First-principles data

rhombohedral Cr2MnSe6Sn (space group R3), lattice parameters set to MnCr2GeSe6 values | DFT-HSE06 | theoretical VBM–CBM gap 0.66 eV
rhombohedral Cd2Hg2KP3 (space group R-3m) | DFT-PBEsol | theoretical VBM–CBM gap 0.00 eV
hexagonal Pd2SbY (space group P6_3/mmc) | MS0 | theoretical VBM–CBM gap 0.00 eV
Cs5HF4 (space group C2/m) | DFT-r2SCAN | theoretical VBM–CBM gap 3.85 eV
triclinic C4H6N4O3Se2 (space group P-1) | DD-RSH-CAM | theoretical VBM–CBM gap 6.19 eV
ScGaNb2O8 (space group P-1), +3% biaxial strain in the (010) plane | DFT-r2SCAN | theoretical VBM–CBM gap 3.40 eV
D019 Fe3Ga | PBEsol+SOC | theoretical VBM–CBM gap 0.00 eV
cubic calcium metasilicate perovskite (space group Pm-3m), at 6 GPa | DFT (LDA) | theoretical VBM–CBM gap 4.79 eV
tetragonal Co5Ti3 (space group P4/mmm) | DFT-PBEsol | theoretical VBM–CBM gap 0.00 eV
orthorhombic ordered Cd0.5Zn0.5PbO2 (space group Imm2), at 5 GPa | DFT-PBEsol | theoretical VBM–CBM gap 0.98 eV
CaH2 (space group Fm-3m) | PBEsol+D3 | theoretical VBM–CBM gap 0.00 eV
trigonal O2TeTm2 (space group P-3m1) | PBEsol+SOC | theoretical VBM–CBM gap 0.00 eV
half-Heusler GeIrNb (space group F-43m) | DFT-HSE06 | theoretical VBM–CBM gap 1.29 eV
orthorhombic HfMgPd2 (space group Cmmm) | DFT-PBEsol | theoretical VBM–CBM gap 0.00 eV
monoclinic F7Na3Ru (space group Cm) | DFT-PBEsol | theoretical VBM–CBM gap 0.00 eV
monoclinic As2La4NbTe (space group P2/m) | HSE12 | theoretical VBM–CBM gap 0.00 eV
hexagonal GeNb3O6 (space group P6_322), under biaxial strain of +1.6% in the (0001) plane | DFT-r2SCAN | theoretical VBM–CBM gap 0.00 eV
Ir2PtCu (space group P4/mmm) | DFT-HSE06 | theoretical VBM–CBM gap 0.00 eV
monoclinic CHN5O3 (space group Cc), -1.6% [001] uniaxial strain | rVV10 | theoretical VBM–CBM gap 2.94 eV
tetragonal InNi2Ta (space group P4/mmm), lattice parameters set to AlTaNi2 values | r²SCAN+rVV10 | theoretical VBM–CBM gap 0.00 eV
triclinic ordered CuIn0.5Al0.5STe0.5Se0.5 (space group P1) | TPSSh | theoretical VBM–CBM gap 1.35 eV
CuInSe2 (space group R-3m), +3% biaxial strain in the (0001) plane | DFT-r2SCAN | theoretical VBM–CBM gap 0.00 eV [experimental value: unstrained CuInSe2 (phase not stated): band gap 1.05 eV (direct, low temperature)]
monoclinic Al2B6GaRu6 (space group C2/m) | SOGGA | theoretical VBM–CBM gap 0.00 eV
hexagonal ordered HgW0.5Mo0.5N2 (space group P-6m2) | rSCAN | theoretical VBM–CBM gap 0.00 eV